[rev-vdW-DF2] clean Si(001)-2×1, band of the scissor of NH2 bonded to Si (one mode per cell) at the reacting site after the step NH3(g) → NH2* + H* (at the two atoms of one dimer (bare Si and bare Si)), 2.4 nm² cell (remark: not checked against measurements; the product may have lower forms): absolute IR intensity A per cell (E-field perpendicular to the surface) = 38 km/mol
[rev-vdW-DF2] aminated monoclinic HfO2(001), with 3.8 bridging NH2 and 3.8 bridging OH per nm², band of the antisymmetric N-H stretch of NH2 bonded to two Hf (4 modes per cell), 1.1 nm² per periodic cell (remark: not checked against measurements): absolute IR intensity A per cell (E-field perpendicular to the surface) = 4.9 km/mol
[rev-vdW-DF2] SiO2(101) (α-cristobalite, 4.9 single silanols/nm²), band of the O-H stretch of hydrogen-bonded OH bonded to Si (the higher in wavenumber of 2 such; one mode per cell) at the reacting site after the step O-H* + Hf(OMe)4 → O-Hf(OMe)3* + MeOH, 1.6 nm² per periodic cell (remark: not checked against measurements; the product may have lower forms): absolute IR intensity A per cell (E-field perpendicular to the surface) = 300 km/mol
[DFT-PBEsol] β-Si3N4(0001) with 6.0 NH2 and 6.0 NH per nm², band of the symmetric N-H stretch of hydrogen-bonded NH2 bonded to Si (one mode per cell) at the reacting site before the step N-MoF5* + NH3 → N-MoF4(NH2)* + HF (earlier: MoF6 binds at N-H and loses F as HF; one surface proton had also moved), 1.5 nm² cell (remark: not checked against measurements): absolute IR intensity A per cell (E-field perpendicular to the surface) = 0.3 km/mol
[DFT-PBEsol] hydroxylated alpha-Al2O3 (0001) carrying 15.3 × 10¹⁴ bridging OH/cm², band of the O-H stretch of hydrogen-bonded OH bonded to two Al (one mode per cell) at the reacting site before the step O-H* + SiMe3Cl → O-SiMe3* + HCl, 1.4 nm² per periodic cell (remark: not checked against measurements; rough, from few k-points): I_IR per cell (in-plane, x + y) = 700 km/mol
[DFT-PBEsol] Ge(100)-(2×1):H with one H bonded to each Ge of every dimer, band of the symmetric C-H stretch of CH3 bonded to N (mixed with the C-H stretch of CH2 bonded to C and N; the higher in wavenumber of 2 such; one mode per cell) at the reacting site after the step Ge-H* + Hf(NEtMe)4 → Ge-Hf(NEtMe)3* + HNEtMe, 1.3 nm² per periodic cell (remark: not checked against measurements; the product may have lower forms; rough, from few k-points): I_IR per cell (in-plane, x + y) = 27 km/mol
[rev-vdW-DF2] NH2/H-terminated AlN(10-10) (one NH2 on each surface Al, one H on each surface N), band of the symmetric N-H stretch of weakly hydrogen-bonded NH2 bonded to Al (3 modes per cell) at the reacting site after the step N-H* + HfCl4 → N-HfCl3* + HCl, 0.9 nm² per periodic cell (remark: not checked against measurements; the product may have lower forms): absolute IR intensity A per cell (E-field perpendicular to the surface) = 13 km/mol